## CaSc2I6 in P-1
r2SCAN+rVV10 results
ΔHf: -1.48 eV/atom